Calculated properties

The etch step (*Si)3Si• + CH2F2(g) → (*Si)3SiF + CH2F(g) (the dangling bond taking F from CH2F2) on H/Si(111) at a coverage of one H on every top-layer Si atom (supercell cross-section 1.15 nm²) was studied in HSE06-D3(BJ)//r2SCAN+rVV10 with a CCSD(T) cluster correction (remark: not checked against measurements), where its energy of adsorption before reaction (negative = favourable) equals -0.15 eV, its energy of the separated products relative to the separated reactants equals -0.60 eV, its final-state energy relative to the separated reactants (products still adsorbed) equals -0.75 eV and its desorption energy of the gas-phase product equals 0.14 eV. Within rev-vdW-DF2//r2SCAN+rVV10, the etch step (*O)Si(CH3)3 + HF(g) → *OH + SiF(CH3)3(g) (HF breaking the last Si-O back bond) on α-cristobalite SiO2(101) with 2.4 OSiMe3 and 2.4 OH per nm² (1.63 nm² cell) (remark: not checked against measurements) is found to have an adsorption energy of the reactant in the initial state, negative when bound of -0.54 eV, a net reaction energy including product desorption, relative to the separated reactants of -0.44 eV, a ΔE<sub>rxn</sub> (separated reactants → separated products, most favourable site found) of -0.54 eV, an E(adsorbed products) − E(separated reactants) of -0.98 eV and a desorption energy (E<sub>des</sub>) of the gas-phase product of 0.54 eV. Within HSE06-D3(BJ)//r2SCAN+rVV10, the reaction N2(g) → N2* (addition to dangling bonds; one N atom bonds to each site) at an atom of a step's edge and a top atom bonded to it (bare Si and bare C) on 4H-SiC(000-1) with single-bilayer steps and hydrogen passivation everywhere but the reaction site (periodic surface cell, 2.62 nm²) (remark: not checked against measurements) is found to have a ΔE<sub>ads</sub> before reaction (negative if bound) of -0.21 eV and an energy of the product relative to the separated reactants of 0.83 eV. Within r2SCAN+rVV10, the reaction SiH4(g) → SiH3* + H* (dissociative adsorption) at the two atoms of one dimer (bare Si and bare Si) on clean Si(001)-(2×1) with one subsurface Ge atom just below the reaction site (periodic surface cell, 2.36 nm²) (remark: not checked against measurements) is found to have a ΔE<sub>ads</sub> before reaction (negative if bound) of -0.42 eV and an energy of the product relative to the separated reactants of -2.29 eV.